tetragonal Ge<sub>2</sub>LaMgRh (I-4m2) / HISS / electronic DOS in a window of about ±0.4 eV centered on the Fermi energy: 0.329 states/eV per atom
tetragonal CaLa<sub>2</sub>Zn (P4/mmm), neutral La<sub>i</sub>, 32-atom supercell / AM05 / electronic DOS in a window of about ±0.4 eV centered on the Fermi energy: 1.219 states/eV per atom
orthorhombic Al<sub>4</sub>As<sub>4</sub>Ga<sub>3</sub>N<sub>3</sub> (Imm2), Si<sub>As</sub> (site 2 of 4), doped with 12.5% silicon / r²SCAN-L / electronic DOS in a window of about ±0.4 eV centered on the Fermi energy: 0.126 states/eV per atom
tetragonal ordered Mg<sub>0.5</sub>Zn<sub>0.5</sub>Pd (I4/mmm) / GGA-PBEsol / electronic DOS in a window of about ±0.4 eV centered on the Fermi energy: 0.253 states/eV per atom
trigonal MoN (P3m1), Ru<sub>Mo</sub>, 1-in-18 replacement / r²SCAN / electronic DOS in a window of about ±0.4 eV centered on the Fermi energy: 0.497 states/eV per atom
tetragonal Ag<sub>3</sub>Cu<sub>2</sub> (P4mm), Pt<sub>Cu</sub> (site 4 of 4), 1-in-16 replacement / r²SCAN+SOC / electronic DOS in a window of about ±0.4 eV centered on the Fermi energy: 0.277 states/eV per atom
monoclinic CN<sub>3</sub>Nb<sub>2</sub>Ta<sub>6</sub> (P2/m), W<sub>Nb</sub>, 1-in-4 replacement / GGA-PBEsol / electronic DOS in a window of about ±0.4 eV centered on the Fermi energy: 0.383 states/eV per atom
tetragonal B<sub>2</sub>CoLaRu (I-4m2) / v2-sregTM / electronic DOS in a window of about ±0.4 eV centered on the Fermi energy: 0.458 states/eV per atom